Simulation summary

r2SCAN predicts that MnGa2Se3S (space group P1) has a zz component of the Mn electric-field-gradient tensor in its principal axis system of 1.72 ×10²¹ V/m², an asymmetry parameter η of the Mn EFG tensor of 0.95, an absolute value of eQV_zz/h at the manganese nucleus of 13.7 MHz, a maximum manganese nuclear quadrupole resonance (NQR) frequency of 3.66 MHz, a zz component of the S electric-field-gradient tensor in its principal axis system of -10.0 ×10²¹ V/m² and an asymmetry parameter η of the S EFG tensor of 0.73.
r2SCAN+rVV10 predicts that C12H10ClFN2O2 (space group P-1) has a mh* at 2° from [11̄0] of 5.5 m_e.
r2SCAN gives Sn₃Pd₂Ce (space group Pbcm) a net magnetization of 0.0 μB/atom.
r2SCAN shifted to the HSE06 gap with spin–orbit coupling gives AuLaO₂ (space group R3̄m) a long-wavelength limit of the optical refractive index n∞ of 2.16, a high-frequency dielectric constant ε∞ of 4.68, an index of refraction at 589 nm of 2.25, a static electronic birefringence of 0.066, a birefringence value (Δn) at λ = 589 nm of 0.102 and an Abbe's number of 16.
r2SCAN+rVV10 predicts that PaSc₃Na₃Se₈ (space group R3̄m) has a net magnetization of 0.0 μB/atom.
r2SCAN+U gives TlGa2NpBr6 (space group P21/c) a net magnetization of 0.4 μB/atom.
r2SCAN gives Cr₅KS₈ (space group C2/m) a net magnetization of 0.0 μB/atom.
r2SCAN predicts that PaCr₂Na₃Se₆ (space group C2/m) has a plasma energy of 1.09 eV, a Fermi velocity vF (rms) of 2.13 ×10⁵ m/s, a product of electrical resistivity ρ and carrier mean free path λ of 95.0 ×10⁻¹⁶ Ω m², a smallest principal plasma frequency of 0.35 eV, a maximum Drude plasma frequency of 1.33 eV and a resistivity × MFP along the best axis of 64.0 ×10⁻¹⁶ Ω m².
r2SCAN predicts that SrAu₅Si₂Bi (space group P4/mmm) has a 5d orbital population per Au atom (occupied states) of 9.7, a centre of gravity of the occupied Au 5d states with respect to the Fermi energy of -4.94 eV, a 3p orbital population per Si atom (occupied states) of 3.3, a centre of gravity of the occupied Si 3p states with respect to the Fermi energy of -3.66 eV, a 6s orbital population per Bi atom (occupied states) of 1.9 and a centre of gravity of the occupied Bi 6s states with respect to the Fermi energy of -11.21 eV.
r2SCAN gives TeO2 (space group Ima2) a conduction-band effective mass of 0.62 m_e.
r2SCAN gives Mg3Pd3Sn (space group Cmmm) a worst-axis resistivity scaling figure of merit ρ0 × λ of 20.3 ×10⁻¹⁶ Ω m².
r2SCAN predicts that Ti₂ZrSb (space group Cmcm) has a modulus of the Ti atomic spin moment with SO coupling of 0.68 μB.